Calculated properties

CaIrRuSi2 (I-4m2) by PET-OMAD-S (machine-learned potential) => elastic constant C44 66.77 GPa, Poisson's ratio (Hill average) 0.260, longitudinal speed of sound in a polycrystal 5.383 km/s, transverse speed of sound in a polycrystal 3.066 km/s, elastic Debye temperature 398.3 K
CdHg$_{2}$Zn$_{2}$Se$_{5}$ (I$\bar{4}$m2) by PET-OMat-S (machine-learned potential) => elastic constant C44 26.14 GPa, Poisson's ratio (Hill average) 0.325, longitudinal speed of sound in a polycrystal 3.394 km/s, transverse speed of sound in a polycrystal 1.727 km/s, elastic Debye temperature 190.6 K
BaRhIrSi$_{2}$ (I$\bar{4}$m2) by PET-OMat-S (machine-learned potential) => elastic constant C44 44.92 GPa, Poisson's ratio (Hill average) 0.217, longitudinal speed of sound in a polycrystal 4.126 km/s, transverse speed of sound in a polycrystal 2.480 km/s, elastic Debye temperature 296.1 K
LiNaGa$_{2}$S$_{4}$ (I$\bar{4}$) by PET-OMat-S (machine-learned potential) => elastic constant C44 26.78 GPa, highest zone-centre vibration of the computed cell 341.9 cm⁻¹, Poisson's ratio (Hill average) 0.319, longitudinal speed of sound in a polycrystal 4.709 km/s, transverse speed of sound in a polycrystal 2.429 km/s, elastic Debye temperature 287.7 K
SrRhO$_{6}$I (P312) by SevenNet-l3i5 (machine-learned potential) => elastic constant C44 35.55 GPa, Poisson's ratio (Hill average) 0.314, longitudinal speed of sound in a polycrystal 5.187 km/s, transverse speed of sound in a polycrystal 2.700 km/s, elastic Debye temperature 367.9 K
RbIrSe$_{2}$ (R$\bar{3}$m) by PET-OMAD-S (machine-learned potential) => elastic constant C44 31.76 GPa, Poisson's ratio (Hill average) 0.288, longitudinal speed of sound in a polycrystal 3.765 km/s, transverse speed of sound in a polycrystal 2.056 km/s, elastic Debye temperature 238.9 K
CsCl-type YAl by r²SCAN => elastic constant C44 71.70 GPa, Poisson's ratio (Hill average) 0.253, longitudinal speed of sound in a polycrystal 5.406 km/s, transverse speed of sound in a polycrystal 3.108 km/s, elastic Debye temperature 359.4 K
Ir$_{5}$Cd (P4/mmm) by PET-OMat-S (machine-learned potential) => elastic constant C44 96.74 GPa, Poisson's ratio (Hill average) 0.293, longitudinal speed of sound in a polycrystal 4.599 km/s, transverse speed of sound in a polycrystal 2.488 km/s, elastic Debye temperature 332.7 K
ScAl$_{5}$N$_{6}$ (P31m) by PET-OMAD-S+D3(BJ) (machine-learned potential) => elastic constant C44 99.04 GPa, Poisson's ratio (Hill average) 0.287, longitudinal speed of sound in a polycrystal 9.745 km/s, transverse speed of sound in a polycrystal 5.323 km/s, elastic Debye temperature 799.7 K
In$_{3}$Ga$_{3}$AlP$_{7}$ (R3m) by SevenNet-l3i5 (machine-learned potential) => elastic constant C44 31.08 GPa, Poisson's ratio (Hill average) 0.257, Vickers hardness (empirical estimate) 5.304 GPa, longitudinal speed of sound in a polycrystal 5.124 km/s, transverse speed of sound in a polycrystal 2.930 km/s, elastic Debye temperature 340.3 K
WVC$_{2}$ (P$\bar{6}$) by PET-OMat-S (machine-learned potential) => elastic constant C44 151.3 GPa, Poisson's ratio (Hill average) 0.294, longitudinal speed of sound in a polycrystal 6.960 km/s, transverse speed of sound in a polycrystal 3.757 km/s, elastic Debye temperature 567.4 K
Cs$_{2}$CaI$_{2}$Cl$_{2}$ (I4/mmm) by PET-MAD-S 1.6 (machine-learned potential) => elastic constant C44 4.55 GPa, highest zone-centre vibration of the computed cell 246.6 cm⁻¹, Poisson's ratio (Hill average) 0.300, longitudinal speed of sound in a polycrystal 2.562 km/s, transverse speed of sound in a polycrystal 1.368 km/s, elastic Debye temperature 126.5 K